DFT results

At the B3LYP level, GeSc2Te4 (Cmme) (remark: doubtful: it includes the strain energy of another functional's geometry) shows a ΔE relative to the I-4m2 configuration of 9.896 meV atom⁻¹.
According to LDA, orthorhombic In3Sb2As (C222, No. 21) has a ΔE relative to the I-4m2 configuration of -1.632 meV atom⁻¹.
At the r²SCAN level, orthorhombic GeScBiTe4 (Cccm, No. 66) shows a ΔE relative to the I-4m2 configuration of -14.83 meV atom⁻¹.
At the PET-OMat-S (machine-learned potential) level, monoclinic MoMnN (C2/c, No. 15) shows a ΔE relative to the I-4m2 configuration of -48.51 meV atom⁻¹.
According to MACE-MPA-0 (machine-learned potential), monoclinic FeNiB2 (P2/c, No. 13) has a ΔE relative to the I-4m2 configuration of 5.623 meV atom⁻¹.
At the r2SCAN+rVV10 level, orthorhombic Ga3PSb2 (C2221, No. 20) (remark: doubtful: it includes the strain energy of another functional's geometry) shows a ΔE relative to the I-4m2 configuration of -27.90 meV atom⁻¹.
At the PET-OMat-S (machine-learned potential) level, orthorhombic Hg3SeTe2 (C2221, No. 20) shows a ΔE relative to the I-4m2 configuration of -2.793 meV atom⁻¹.
At the LDA level, orthorhombic In2AlSb3 (C222, No. 21) shows a ΔE relative to the I-4m2 configuration of -2.468 meV atom⁻¹.